Calculated properties

| formula | symmetry | theory | result |
|---|---|---|---|
| ScSr$_{2}$O$_{4}$ | I4/mmm | r2SCAN | unscreened free-carrier plasma energy ħω_p 1.24 eV; lowest bare plasma energy over all polarisations 1.16 eV; energy of the lowest-lying plasmon 1.45 eV; width of the transparent window on the high-energy side of the plasmon 0.00 eV; percentage of solar radiation absorbed by an opaque slab 76 %; visible transmittance T$_{vis}$ at a film thickness of 10 nm 97 % |
| AgLa$_{4}$C | C2/c | r2SCAN | resistivity–mean free path product along the worst axis 36.1 ×10⁻¹⁶ Ω m²; transport spin polarization -5 % |
| FeSr$_{3}$Ge$_{2}$O$_{9}$ | P$\bar{3}$m1 | r2SCAN+U | width of the hyperbolic frequency range 0.06 eV; mean imaginary dielectric constant ε₂ due to interband transitions at wavelengths of 800 to 2500 nm 5.9 |
| YGeBi | Cmcm | r2SCAN+rVV10 | 4d-projected electron count per Y site in the occupied bands 2.1; DOS-weighted average of E − E$_{F}$ over occupied Y 4d states -2.50 eV; 4s-projected electron count per Ge site in the occupied bands 1.4; DOS-weighted average of E − E$_{F}$ over occupied Ge 4s states -8.47 eV; 4p-projected electron count per Ge site in the occupied bands 2.9; DOS-weighted average of E − E$_{F}$ over occupied Ge 4p states -2.79 eV |